Simulation summary

- rearranged amorphous Si3N4 with F and NH, one impact of a neutral 15 eV Ar atom, normal incidence, aimed at a point 0.1 Å from the middle of the widest gap between the top atoms, trajectory passing 0.24 Å from H 1.7 Å below the top and 0.37 Å from N 2.5 Å below the top, slab at 0 K, depth measured down from the host's highest atom, negative above it: r2SCAN molecular dynamics (remark: the total energy wasn't well conserved; one trajectory, not a mean; a learned potential made the glass) slab kinetic energy at 1.3 fs 0.00 eV, slab kinetic energy at 8.8 fs 0.00 eV, slab kinetic energy at 16.3 fs 0.06 eV, slab kinetic energy at 24.3 fs 1.61 eV, slab kinetic energy at 29.4 fs 3.58 eV, slab kinetic energy at 36.6 fs 6.75 eV
- α-quartz SiO2(0001) with 9.7 geminal silanols per nm², after 6.3 exchanges per nm² of OH for Cl, one impact of a neutral 25 eV Ar atom, incident along the normal, aimed at a point 0.1 Å from the highest Si atom, on a line that passes 1.97 Å from Cl 2.7 Å above the top and 1.32 Å from H 1.7 Å above the top, slab at 0 K, depths below the host's highest atom, negative above it: r2SCAN molecular dynamics (remark: the total energy wasn't well conserved; one trajectory, not a mean) slab kinetic energy at 382.4 fs 5.03 eV, slab kinetic energy at 422.9 fs 4.60 eV
- monolayer WSe2, one impact of a neutral 25 eV Xe atom, normal impact, line of incidence missing the top Se by 0.51 Å and the W 1.7 Å below the top by 1.48 Å, substrate at 0 K, z measured downward from the highest host atom, z < 0 above: r2SCAN molecular dynamics (remark: one trajectory, not a mean) slab kinetic energy at 75.3 fs 8.49 eV, slab kinetic energy at 119.7 fs 11.16 eV, slab kinetic energy at 161.7 fs 7.86 eV, slab kinetic energy at 203.7 fs 7.72 eV, slab kinetic energy at 239.7 fs 6.14 eV, slab kinetic energy at 281.7 fs 7.17 eV